Relaxed structures from a DFT study of Os on Mg's site in MgO (Fm-3m)

They can include metastable forms and reference structures, such as a clean host or a free molecule. Learned potentials proposed many of the starting structures, and made any amorphous part.

A periodic cell (Mg79O80Os, charge -1, net moment 1 μB), relaxed in HSE06:
160
Lattice="4.2038 8.4076 -8.4076 8.4076 8.4076 4.2038 8.4076 -8.4076 4.2038" pbc="T T T"
Mg 4.215 6.307 -6.318
O 6.307 6.296 -6.305
Mg 6.307 8.408 -6.298
O 8.406 8.408 -6.303
O 8.408 2.102 -4.204
Mg 10.519 2.102 -4.215
Mg 4.198 4.217 -4.199
O 6.307 4.206 -4.205
Mg 8.408 4.204 -4.204
O 10.508 4.206 -4.203
O 4.21 6.32 -4.208
Mg 6.311 6.304 -4.205
O 8.408 6.305 -4.204
Mg 10.504 6.304 -4.202
O 12.605 6.32 -4.199
O 6.31 8.408 -4.204
Mg 8.408 8.408 -4.204
O 10.505 8.408 -4.203
Mg 12.605 8.408 -4.197
O 8.408 10.51 -4.204
Mg 10.504 10.511 -4.202
O 12.605 10.495 -4.199
O 10.508 12.609 -4.203
Mg 6.313 0 -2.103
O 8.407 0 -2.106
Mg 10.516 0 -2.119
O 12.611 0 -2.104
Mg 4.145 2.113 -2.102
O 6.306 2.111 -2.103
Mg 8.406 2.103 -2.107
O 10.512 2.092 -2.117
Mg 12.623 2.101 -2.115
O 14.714 2.111 -2.101
O 2.102 2.427 -2.102
Mg 6.305 4.208 -2.1
O 8.406 4.202 -2.103
Mg 10.511 4.199 -2.101
O 12.611 4.204 -2.102
Mg 14.711 4.208 -2.103
O 4.232 4.259 -2.102
O 6.321 6.316 -2.099
Mg 8.419 6.306 -2.092
O 10.508 6.296 -2.102
Mg 12.6 6.307 -2.089
O 14.711 6.316 -2.087
Mg 16.817 6.304 -2.096
Mg 6.323 8.408 -2.095
O 8.41 8.408 -2.104
Mg 10.509 8.408 -2.11
O 12.612 8.408 -2.099
Mg 14.707 8.408 -2.084
O 16.816 8.408 -2.097
Mg 8.419 10.51 -2.092
O 10.508 10.519 -2.102
Mg 12.6 10.508 -2.089
O 14.711 10.5 -2.087
Mg 16.817 10.511 -2.096
Mg 10.511 12.616 -2.101
O 12.611 12.611 -2.102
Mg 14.711 12.607 -2.103
Mg 2.102 2.113 -0.058
O 10.509 8.408 -0.09
O 10.509 -4.149 -0.028
Mg 6.293 -2.101 -0.011
O 8.403 -2.087 -0.006
Mg 10.511 -2.083 -0.021
Mg 4.177 0 -0.026
O 6.303 0 0.001
Mg 8.401 0 -0.006
O 10.509 0 -0.009
Mg 12.617 0 -0.007
O 4.198 2.112 -0.005
Mg 6.293 2.101 -0.011
O 8.403 2.087 -0.006
Mg 10.511 2.083 -0.021
O 12.618 2.087 -0.005
Mg 14.719 2.103 -0.001
O 10.509 4.149 -0.028
Mg 4.199 4.217 -0.005
O 6.306 4.204 0
Mg 8.413 4.191 0.006
Mg 12.606 4.191 0.005
O 14.715 4.202 -0.001
Mg 16.815 4.204 0
Mg 6.319 6.307 0.012
O 8.414 6.296 0.006
O 12.606 6.296 0.006
Mg 14.704 6.306 0.011
O 16.815 6.305 0
Mg 18.927 6.306 -0.011
Mg 8.434 8.408 0.026
Mg 12.586 8.408 0.027
O 14.716 8.408 0.002
Mg 16.815 8.408 0
O 18.915 8.408 -0.002
O 12.606 10.519 0.006
Mg 14.704 10.51 0.011
O 2.102 0 0.09
Mg 10.509 6.294 0.059
Mg 10.509 10.521 0.059
O 4.205 -4.206 2.103
Mg 6.307 -4.199 2.1
O 8.379 -4.149 2.102
Mg 10.51 -4.079 2.102
Mg 4.193 -2.102 2.092
O 6.291 -2.092 2.099
Mg 8.387 -2.083 2.1
O 10.51 -2.06 2.102
Mg 12.632 -2.083 2.104
Mg 6.288 0 2.096
O 8.399 0 2.102
Mg 10.51 0 2.102
O 12.62 0 2.102
Mg 4.193 2.102 2.092
O 6.291 2.092 2.099
Mg 8.387 2.083 2.1
O 10.51 2.06 2.102
Mg 12.632 2.083 2.104
O 14.728 2.092 2.105
O 8.379 4.149 2.102
Mg 10.51 4.079 2.102
O 12.64 4.149 2.102
O 4.205 4.206 2.103
Mg 6.307 4.199 2.1
Mg 14.712 4.199 2.104
O 16.814 4.206 2.101
O 10.51 5.981 2.102
O 6.305 6.296 2.103
Mg 8.466 6.294 2.102
Mg 12.553 6.294 2.102
O 14.714 6.296 2.101
Mg 16.814 6.304 2.097
O 18.92 6.316 2.087
O 8.318 8.408 2.102
Os 10.509 8.408 2.102
O 12.701 8.408 2.102
Mg 10.51 6.294 4.145
O 8.413 -6.296 4.198
Mg 8.413 -4.191 4.199
O 10.51 -4.149 4.232
Mg 10.508 -2.083 4.225
O 12.616 -2.087 4.211
O 10.51 0 4.213
Mg 12.618 0 4.21
O 14.716 0 4.203
Mg 10.508 2.083 4.225
O 12.616 2.087 4.211
Mg 14.726 2.101 4.215
O 16.821 2.112 4.21
O 10.51 4.149 4.232
Mg 8.413 4.191 4.199
Mg 12.606 4.191 4.198
O 14.713 4.204 4.204
Mg 16.82 4.217 4.209
O 8.413 6.296 4.198
O 12.605 6.296 4.198
Mg 8.433 8.408 4.177
Mg 14.705 0 6.307
O 14.713 2.111 6.307
Mg 16.874 2.113 6.306

A periodic cell (Mg79O80Os), relaxed in HSE06:
160
Lattice="4.2038 8.4076 -8.4076 8.4076 8.4076 4.2038 8.4076 -8.4076 4.2038" pbc="T T T"
Mg 4.204 6.308 -6.308
O 6.301 6.309 -6.31
Mg 6.303 8.408 -6.308
O 8.403 2.104 -4.204
Mg 10.512 2.1 -4.204
O 2.102 4.204 -4.204
Mg 4.203 4.204 -4.203
O 6.304 4.205 -4.205
Mg 8.407 4.204 -4.205
O 10.507 4.208 -4.204
O 4.203 6.304 -4.199
Mg 6.304 6.307 -4.204
O 8.405 6.306 -4.206
Mg 10.507 6.308 -4.205
O 6.306 8.408 -4.2
Mg 8.406 8.408 -4.205
O 10.509 8.408 -4.204
O 8.405 10.509 -4.206
Mg 10.507 10.508 -4.205
O 10.507 12.607 -4.204
Mg 6.306 0 -2.102
O 8.404 0 -2.101
Mg 10.512 0 -2.105
O 2.098 2.098 -2.098
Mg 4.204 2.101 -2.1
O 6.306 2.103 -2.102
Mg 8.408 2.101 -2.104
O 10.514 2.098 -2.106
Mg 12.611 2.1 -2.105
O 14.709 2.098 -2.106
O 4.203 4.202 -2.101
Mg 6.306 4.204 -2.102
O 8.408 4.202 -2.103
Mg 10.511 4.204 -2.103
O 12.611 4.208 -2.1
Mg 14.712 4.204 -2.103
O 6.306 6.305 -2.102
Mg 8.407 6.303 -2.105
O 10.509 6.306 -2.103
Mg 12.611 6.308 -2.099
O 14.712 6.306 -2.101
Mg 16.815 6.307 -2.1
Mg 6.306 8.408 -2.102
O 8.408 8.408 -2.106
Mg 10.511 8.408 -2.104
O 12.611 8.408 -2.102
Mg 14.711 8.408 -2.104
Mg 8.407 10.512 -2.105
O 10.509 10.509 -2.103
Mg 12.611 10.508 -2.099
O 14.712 10.509 -2.101
Mg 16.815 10.509 -2.1
Mg 10.511 12.611 -2.103
O 12.611 12.607 -2.1
Mg 14.712 12.611 -2.103
O 12.611 0 -2.037
Mg 6.308 -2.105 0
O 8.409 -2.102 -0.002
Mg 10.511 -2.101 0
Os 0 0 0
O 2.167 0 0
Mg 4.226 0 0.001
O 6.309 0 0.001
Mg 8.409 0 -0.001
O 10.508 0 0.004
Mg 12.611 0 0.022
Mg 2.099 2.1 0
O 4.208 2.104 0.001
Mg 6.308 2.105 0
O 8.409 2.102 -0.002
Mg 10.511 2.101 0
O 12.611 2.104 0.004
Mg 14.711 2.101 0
Mg 4.204 4.204 0.001
O 6.307 4.205 0.001
Mg 8.409 4.204 -0.001
O 10.509 4.204 0
Mg 12.61 4.204 0.001
O 14.712 4.202 -0.001
Mg 16.815 4.204 -0.001
Mg 6.308 6.307 0
O 8.408 6.304 -0.004
Mg 10.508 6.307 0
O 12.61 6.306 0.002
Mg 14.711 6.303 0
O 16.811 6.304 -0.001
Mg 18.92 6.308 0
Mg 8.408 8.408 -0.022
O 10.511 8.408 -0.004
Mg 12.61 8.408 0.002
O 14.71 8.408 -0.001
Mg 16.793 8.408 -0.001
O 18.852 8.408 0
Mg 10.508 10.509 0
O 12.61 10.509 0.002
Mg 14.711 10.512 0
O 8.408 8.408 2.037
O 4.204 -4.204 2.102
Mg 6.307 -4.203 2.103
O 8.408 -4.199 2.1
Mg 10.508 -4.203 2.103
Mg 4.204 -2.101 2.1
O 6.307 -2.101 2.101
Mg 8.408 -2.1 2.099
O 10.51 -2.101 2.103
Mg 12.612 -2.105 2.105
O 4.208 0 2.104
Mg 6.308 0 2.104
O 8.407 0 2.102
Mg 10.508 0 2.104
O 12.611 0 2.106
Mg 4.204 2.101 2.1
O 6.307 2.101 2.101
Mg 8.408 2.1 2.099
O 10.51 2.101 2.103
Mg 12.612 2.105 2.105
O 14.713 2.103 2.102
O 4.204 4.204 2.102
Mg 6.307 4.203 2.103
O 8.408 4.199 2.1
Mg 10.508 4.203 2.103
O 12.61 4.205 2.103
Mg 14.713 4.204 2.102
O 16.816 4.205 2.101
O 6.31 6.309 2.106
Mg 8.408 6.308 2.105
O 10.505 6.309 2.106
Mg 12.611 6.307 2.104
O 14.713 6.305 2.102
Mg 16.815 6.307 2.1
O 18.921 6.309 2.098
Mg 10.507 8.408 2.105
O 12.615 8.408 2.101
O 8.408 -6.24 4.204
Mg 8.408 -4.181 4.204
O 10.512 -4.199 4.204
O 8.408 -2.098 4.204
Mg 10.512 -2.1 4.205
O 12.614 -2.102 4.206
Mg 8.408 0 4.204
O 10.51 0 4.204
Mg 12.613 0 4.205
O 14.712 0 4.2
O 8.408 2.098 4.204
Mg 10.512 2.1 4.205
O 12.614 2.102 4.206
Mg 14.715 2.101 4.204
O 16.816 2.104 4.199
Mg 8.408 4.181 4.204
O 10.512 4.199 4.204
Mg 12.612 4.204 4.205
O 14.714 4.202 4.205
Mg 16.816 4.204 4.203
O 8.408 6.24 4.204
Mg 10.507 6.308 4.204
O 12.616 6.304 4.204
O 12.607 0 6.304
Mg 14.716 0 6.309
O 14.718 2.098 6.31
Mg 16.815 2.1 6.308

A periodic cell (Mg79O80Os, charge +1, net moment 1 μB), relaxed in HSE06:
160
Lattice="4.2038 8.4076 -8.4076 8.4076 8.4076 4.2038 8.4076 -8.4076 4.2038" pbc="T T T"
Mg 4.236 6.338 -6.305
O 6.302 6.298 -6.305
Mg 6.311 8.412 -6.305
O 8.408 2.102 -4.205
Mg 10.51 2.106 -4.205
O 12.611 2.101 -4.201
Mg 4.214 4.204 -4.178
O 6.301 4.204 -4.212
Mg 8.412 4.204 -4.201
O 10.51 4.204 -4.204
Mg 12.609 4.204 -4.199
O 4.196 6.299 -4.213
Mg 6.31 6.306 -4.201
O 8.408 6.306 -4.205
Mg 10.51 6.302 -4.205
O 12.611 6.307 -4.201
O 6.306 8.408 -4.204
Mg 8.408 8.403 -4.208
O 10.51 8.413 -4.197
O 8.415 10.517 -4.194
Mg 10.51 10.498 -4.23
O 12.603 10.517 -4.194
O 10.509 12.611 -4.238
O 12.603 14.706 -4.194
Mg 6.3 0.005 -2.103
O 8.415 -0.004 -2.103
Mg 10.509 0.034 -2.102
O 12.604 -0.004 -2.101
O 2.101 2.103 -2.098
Mg 4.204 2.1 -2.096
O 6.304 2.101 -2.106
Mg 8.406 2.107 -2.103
O 10.509 2.105 -2.102
Mg 12.613 2.107 -2.101
O 14.715 2.101 -2.099
O 4.201 4.204 -2.1
Mg 6.308 4.204 -2.1
O 8.406 4.204 -2.105
Mg 10.509 4.204 -2.102
O 12.613 4.204 -2.099
Mg 14.711 4.204 -2.104
O 6.304 6.306 -2.106
Mg 8.406 6.301 -2.103
O 10.509 6.302 -2.102
Mg 12.613 6.301 -2.101
O 14.715 6.306 -2.099
Mg 6.3 8.403 -2.103
O 8.415 8.412 -2.103
Mg 10.509 8.373 -2.102
O 12.604 8.412 -2.101
Mg 14.719 8.403 -2.101
Mg 8.376 10.477 -2.102
O 10.509 10.536 -2.102
Mg 12.643 10.477 -2.102
O 14.71 10.517 -2.101
Os 10.509 12.611 -2.102
O 12.585 12.611 -2.102
Mg 14.747 12.611 -2.101
O 10.51 -4.204 0.034
Mg 6.303 -2.101 0.003
O 8.416 -2.109 -0.01
Mg 10.509 -2.091 0.026
O 2.1 -0.003 0.004
Mg 4.204 -0.001 0
O 6.308 -0.003 -0.004
Mg 8.407 0.004 0.002
O 10.509 -0.005 -0.007
Mg 12.611 0.004 0.004
Mg 2.102 2.099 0.005
O 4.204 2.1 0
Mg 6.306 2.099 -0.005
O 8.408 2.101 -0.003
Mg 10.509 2.106 0.001
O 12.611 2.102 0.001
Mg 14.709 2.101 -0.004
Mg 4.204 4.204 0
O 6.306 4.204 -0.006
Mg 8.41 4.204 -0.006
O 10.509 4.204 0
Mg 12.607 4.204 -0.003
O 14.718 4.204 0.008
Mg 16.805 4.204 -0.026
Mg 6.306 6.308 -0.005
O 8.408 6.307 -0.003
Mg 10.509 6.302 0.001
O 12.611 6.306 0.001
Mg 14.709 6.306 -0.004
O 16.823 6.299 0.009
Mg 18.917 6.317 -0.027
Mg 8.407 8.404 0.002
O 10.509 8.413 -0.007
Mg 12.611 8.403 0.003
O 14.713 8.408 0
Mg 16.815 8.412 -0.004
O 18.918 8.403 0.007
Mg 10.509 10.498 0.026
O 12.604 10.517 -0.01
Mg 14.717 10.509 0.003
O 4.209 -4.204 2.101
Mg 6.305 -4.204 2.106
O 8.41 -4.204 2.105
Mg 10.509 -4.204 2.135
Mg 4.209 -2.1 2.102
O 6.309 -2.102 2.1
Mg 8.406 -2.1 2.108
O 10.509 -2.103 2.106
Mg 12.612 -2.1 2.107
O 4.205 0 2.103
Mg 6.306 -0.003 2.097
O 8.408 0 2.102
Mg 10.509 0.003 2.106
O 12.61 0 2.1
Mg 4.203 2.1 2.096
O 6.306 2.103 2.098
Mg 8.409 2.1 2.096
O 10.506 2.102 2.103
Mg 12.606 2.1 2.102
O 14.717 2.11 2.101
O 4.206 4.204 2.1
Mg 6.307 4.204 2.068
O 8.405 4.204 2.098
Mg 10.51 4.204 2.098
O 12.606 4.204 2.103
Mg 14.68 4.204 2.101
O 16.842 4.204 2.101
O 6.306 6.305 2.098
Mg 8.409 6.307 2.096
O 10.506 6.306 2.103
Mg 12.606 6.307 2.102
O 14.717 6.298 2.101
Mg 16.783 6.338 2.101
O 18.917 6.279 2.102
O 8.408 8.408 2.102
Mg 10.509 8.405 2.106
O 12.61 8.408 2.1
Mg 8.408 -8.404 4.201
O 10.509 -4.204 4.209
Mg 10.509 -2.099 4.208
O 12.611 -2.1 4.204
Mg 8.408 -0.004 4.201
O 10.507 0.003 4.207
Mg 12.611 0.001 4.204
O 14.715 0.003 4.2
Mg 10.513 2.101 4.201
O 12.611 2.103 4.204
Mg 14.71 2.101 4.207
O 16.823 2.109 4.194
Mg 8.418 4.204 4.178
O 10.504 4.204 4.212
Mg 12.611 4.204 4.204
O 14.719 4.204 4.196
Mg 16.805 4.204 4.23
Mg 10.513 6.306 4.201
O 12.611 6.304 4.204
Mg 12.611 -2.1 6.3
O 12.613 0 6.307
Mg 14.714 0.003 6.301
Mg 12.616 2.1 6.306
O 14.716 2.102 6.304
Mg 16.814 2.1 6.312

A periodic cell (Mg79O80Os, charge +2, net moment 2 μB), relaxed in HSE06:
160
Lattice="4.2038 8.4076 -8.4076 8.4076 8.4076 4.2038 8.4076 -8.4076 4.2038" pbc="T T T"
O 6.29 6.317 -6.321
Mg 6.343 8.408 -6.269
Mg 4.203 6.266 -6.246
O 8.408 2.092 -4.205
Mg 10.45 2.141 -4.204
O 2.102 4.204 -4.204
Mg 4.203 4.196 -4.194
O 6.301 4.206 -4.207
Mg 8.397 4.211 -4.205
O 10.527 4.192 -4.205
O 4.203 6.316 -4.204
Mg 6.31 6.303 -4.195
O 8.406 6.305 -4.21
Mg 10.507 6.315 -4.205
O 6.294 8.408 -4.21
Mg 8.414 8.408 -4.201
O 10.507 8.408 -4.208
O 8.406 10.51 -4.21
Mg 10.507 10.5 -4.205
O 10.527 12.623 -4.205
O 12.611 0 -2.151
Mg 6.306 0 -2.102
O 8.413 0 -2.114
Mg 10.473 0 -2.065
O 2.087 2.09 -2.086
Mg 4.213 2.105 -2.106
O 6.306 2.101 -2.102
Mg 8.398 2.105 -2.098
O 10.525 2.09 -2.117
O 14.698 2.09 -2.117
O 4.2 4.201 -2.097
Mg 6.306 4.204 -2.102
O 8.411 4.201 -2.107
Mg 10.505 4.211 -2.1
O 12.61 4.192 -2.119
Mg 14.715 4.211 -2.098
O 6.306 6.306 -2.102
Mg 8.408 6.303 -2.111
O 10.509 6.304 -2.105
Mg 12.61 6.315 -2.099
O 14.71 6.304 -2.101
Mg 6.306 8.408 -2.102
O 8.406 8.408 -2.112
Mg 10.513 8.408 -2.111
O 12.607 8.408 -2.099
Mg 14.704 8.408 -2.105
O 16.819 8.408 -2.09
Mg 8.408 10.513 -2.111
O 10.509 10.511 -2.105
Mg 12.61 10.5 -2.099
O 14.71 10.511 -2.101
Mg 10.505 12.604 -2.1
O 12.61 12.623 -2.119
Mg 14.715 12.604 -2.098
Mg 12.611 2.141 -2.043
Mg 8.409 8.408 -0.055
Mg 6.314 -2.105 0
O 8.414 -2.103 -0.002
Mg 10.504 -2.104 0.01
Os 0 0 0
O 2.052 0 0
Mg 4.259 0 0.001
O 6.316 0 -0.001
Mg 8.405 0 0.007
O 10.522 0 -0.004
Mg 2.161 2.141 0.001
O 4.203 2.092 0.001
Mg 6.314 2.105 0
O 8.414 2.103 -0.002
Mg 10.504 2.104 0.01
O 12.61 2.092 0
Mg 14.717 2.105 0.009
Mg 4.214 4.211 0.001
O 6.311 4.206 0.003
Mg 8.409 4.196 -0.01
O 10.509 4.204 0
Mg 12.61 4.211 0.01
O 14.708 4.201 -0.003
Mg 16.805 4.196 -0.001
Mg 6.302 6.303 -0.009
O 8.409 6.316 0
Mg 10.515 6.303 -0.01
O 12.605 6.305 0.002
Mg 14.705 6.303 0
O 16.816 6.316 -0.001
Mg 18.858 6.266 -0.001
O 10.497 8.408 0.004
Mg 12.614 8.408 -0.007
O 14.703 8.408 0.001
Mg 16.76 8.408 -0.001
O 18.967 8.408 0
Mg 10.515 10.512 -0.01
O 12.605 10.51 0.002
Mg 14.705 10.512 0
Mg 12.61 0 0.055
Mg 8.408 6.266 2.043
O 4.204 -4.204 2.102
Mg 6.304 -4.197 2.098
O 8.409 -4.215 2.119
Mg 10.514 -4.197 2.1
Mg 4.214 -2.104 2.107
O 6.309 -2.103 2.101
Mg 8.409 -2.093 2.099
O 10.51 -2.103 2.105
Mg 12.611 -2.105 2.111
O 4.2 0 2.09
Mg 6.315 0 2.105
O 8.412 0 2.099
Mg 10.506 0 2.111
O 12.613 0 2.112
Mg 4.214 2.104 2.107
O 6.309 2.103 2.101
Mg 8.409 2.093 2.099
O 10.51 2.104 2.105
Mg 12.611 2.105 2.111
O 14.713 2.101 2.102
O 4.204 4.204 2.102
Mg 6.304 4.197 2.098
O 8.409 4.215 2.119
Mg 10.514 4.197 2.1
O 12.608 4.206 2.107
Mg 14.713 4.204 2.102
O 16.818 4.206 2.097
O 6.321 6.317 2.117
O 10.494 6.317 2.117
Mg 12.62 6.303 2.098
O 14.713 6.306 2.102
Mg 16.806 6.303 2.106
O 18.932 6.317 2.086
Mg 10.546 8.408 2.065
O 12.606 8.408 2.114
O 8.408 8.408 2.151
O 8.408 -6.43 4.204
O 10.492 -4.215 4.205
Mg 8.408 -4.134 4.204
O 8.408 -2.093 4.204
Mg 10.512 -2.093 4.205
O 12.613 -2.103 4.21
Mg 8.408 0 4.204
O 10.512 0 4.208
Mg 12.605 0 4.201
O 14.725 0 4.21
O 8.408 2.093 4.204
Mg 10.512 2.093 4.205
O 12.613 2.103 4.21
Mg 14.709 2.105 4.195
O 16.816 2.092 4.204
Mg 8.408 4.134 4.204
O 10.492 4.215 4.205
Mg 12.621 4.196 4.205
O 14.718 4.201 4.207
Mg 16.816 4.211 4.194
Mg 10.569 6.266 4.204
O 12.611 6.316 4.205
O 8.408 6.43 4.204
Mg 16.816 2.141 6.246
Mg 12.601 -2.104 6.301
Mg 14.676 0 6.269
Mg 12.601 2.104 6.301
O 14.729 2.09 6.321

A periodic cell (Mg79O80Os, charge +3, net moment 3 μB), relaxed in HSE06:
160
Lattice="4.2038 8.4076 -8.4076 8.4076 8.4076 4.2038 8.4076 -8.4076 4.2038" pbc="T T T"
O 6.283 6.326 -6.329
Mg 4.203 6.238 -6.24
Mg 6.37 8.408 -6.242
O 8.414 2.084 -4.205
Mg 10.444 2.169 -4.204
O 2.102 4.204 -4.204
Mg 4.202 4.191 -4.19
O 6.299 4.206 -4.208
Mg 8.394 4.216 -4.206
O 10.529 4.198 -4.206
O 4.203 6.324 -4.21
Mg 6.309 6.299 -4.192
O 8.402 6.308 -4.214
Mg 10.506 6.32 -4.207
O 6.282 8.408 -4.215
Mg 8.419 8.408 -4.199
O 10.505 8.408 -4.211
O 8.402 10.508 -4.215
Mg 10.506 10.495 -4.207
O 10.529 12.617 -4.206
O 12.611 0 -2.238
Mg 6.306 0 -2.102
O 8.419 0 -2.125
O 2.079 2.081 -2.079
Mg 4.216 2.108 -2.105
O 6.306 2.1 -2.102
Mg 8.396 2.108 -2.099
O 10.533 2.081 -2.125
O 14.69 2.081 -2.125
O 4.199 4.201 -2.095
Mg 6.306 4.204 -2.102
O 8.412 4.201 -2.109
Mg 10.503 4.219 -2.099
O 12.609 4.198 -2.121
Mg 14.716 4.219 -2.096
O 6.306 6.307 -2.102
Mg 8.407 6.301 -2.116
O 10.506 6.307 -2.105
Mg 12.608 6.32 -2.098
O 14.71 6.307 -2.098
Mg 16.801 6.301 -2.106
Mg 6.306 8.408 -2.102
O 8.403 8.408 -2.121
Mg 10.514 8.408 -2.117
O 12.604 8.408 -2.097
Mg 14.698 8.408 -2.107
O 16.824 8.408 -2.078
Mg 8.407 10.515 -2.116
O 10.506 10.509 -2.105
Mg 12.608 10.495 -2.098
O 14.71 10.509 -2.098
Mg 16.801 10.515 -2.106
Mg 10.503 12.597 -2.099
O 12.609 12.617 -2.121
Mg 14.716 12.597 -2.096
Mg 10.445 0 -2.037
Mg 12.611 2.169 -2.036
Mg 8.409 8.408 -0.091
Mg 6.32 -2.107 0
O 8.418 -2.1 -0.006
Mg 10.505 -2.107 0.014
Os 0 0 0
O 1.966 0 0
Mg 4.296 0 0.002
O 6.325 0 -0.004
Mg 8.403 0 0.011
O 10.533 0 -0.009
O 4.197 2.084 0.001
Mg 6.32 2.107 0
O 8.418 2.1 -0.006
Mg 10.505 2.107 0.014
O 12.611 2.084 -0.007
Mg 14.716 2.108 0.012
Mg 2.168 2.169 0.001
Mg 4.217 4.216 0.002
O 6.313 4.206 0.005
Mg 8.41 4.191 -0.014
O 10.51 4.204 0
Mg 12.609 4.216 0.014
O 14.707 4.201 -0.005
Mg 16.802 4.191 -0.002
Mg 18.851 6.238 -0.001
Mg 6.303 6.299 -0.012
O 8.408 6.324 0.007
Mg 10.514 6.301 -0.014
O 12.601 6.308 0.006
Mg 14.699 6.301 0
O 16.822 6.324 -0.001
O 10.486 8.408 0.009
Mg 12.616 8.408 -0.011
O 14.694 8.408 0.004
Mg 16.724 8.408 -0.002
O 19.053 8.408 -0.001
Mg 10.514 10.515 -0.014
O 12.601 10.508 0.006
Mg 14.699 10.515 0
Mg 12.61 0 0.092
Mg 8.408 6.238 2.036
Mg 10.574 8.408 2.037
O 4.204 -4.204 2.102
Mg 6.303 -4.189 2.096
O 8.41 -4.21 2.121
Mg 10.516 -4.189 2.099
Mg 4.218 -2.107 2.106
O 6.309 -2.101 2.098
Mg 8.411 -2.088 2.098
O 10.513 -2.101 2.105
Mg 12.612 -2.107 2.116
O 4.195 0 2.078
Mg 6.321 0 2.107
O 8.415 0 2.097
Mg 10.505 0 2.117
O 12.616 0 2.121
Mg 4.218 2.107 2.106
O 6.309 2.101 2.098
Mg 8.411 2.088 2.098
O 10.513 2.101 2.105
Mg 12.612 2.107 2.116
O 14.713 2.1 2.102
O 4.204 4.204 2.102
Mg 6.303 4.189 2.096
O 8.41 4.21 2.121
Mg 10.516 4.189 2.099
O 12.607 4.206 2.109
Mg 14.713 4.204 2.102
O 16.82 4.206 2.095
O 6.329 6.326 2.125
O 10.486 6.327 2.125
Mg 12.623 6.299 2.099
O 14.713 6.307 2.102
Mg 16.804 6.299 2.105
O 18.94 6.326 2.079
O 12.6 8.408 2.125
O 8.408 8.408 2.238
O 8.408 -6.442 4.204
O 10.49 -4.21 4.206
Mg 8.408 -4.109 4.204
O 8.408 -2.085 4.204
Mg 10.513 -2.088 4.207
O 12.617 -2.1 4.214
Mg 8.408 0 4.204
O 10.514 0 4.211
Mg 12.6 0 4.199
O 14.737 0 4.215
O 8.408 2.085 4.204
Mg 10.513 2.088 4.207
O 12.617 2.1 4.214
Mg 14.71 2.108 4.192
O 16.816 2.084 4.21
Mg 8.408 4.109 4.204
O 10.491 4.21 4.206
Mg 12.625 4.191 4.206
O 14.72 4.201 4.208
Mg 16.817 4.216 4.19
Mg 10.575 6.238 4.204
O 12.605 6.324 4.205
O 8.408 6.441 4.204
Mg 14.649 0 6.242
Mg 16.816 2.169 6.24
O 14.737 2.081 6.329
